Computed values

According to DFT-r2SCAN, La/V co-substituted Pca2₁ Hf₀.₅Zr₀.₅O₂ (La on 9.38% of cation sites, V on 9.38% of cation sites) (at zero stress, single quasirandom Hf₁₃Zr₁₃La₃V₃O₆₄ supercell without domain walls, tensor axes: 1 long axis, 3 along P (P = 0 in fluorite)) (remark: not checked against measurements; the polar phase is strongly distorted; uncertain, as one strain is very soft) has a d31 of -174.7 pm/V, a d32 of -25.9 pm/V, a d15 of -199.1 pm/V and a d24 of 43.9 pm/V.